crystal	space group	method	remark	result
HgZn3S2Se2	Pm	DFT (LDA)	-	aggregate shear-wave velocity VS 2.144 km s⁻¹; elastic Debye temperature θD 257.0 K
SrAg2GaSn	Imm2	r2SCAN+D3(BJ)	-	atomic volume 23.0 Å^3/atom
AuNiIn	F-43m	DFT (LDA)	without LO-TO splitting	highest phonon wavenumber at q = 0 (without LO–TO splitting) 188 1/cm
Cs3SeO4H	P-43m	MACE-MPA-0 (machine-learned potential)	without LO-TO splitting	highest phonon wavenumber at q = 0 (without LO–TO splitting) 743 1/cm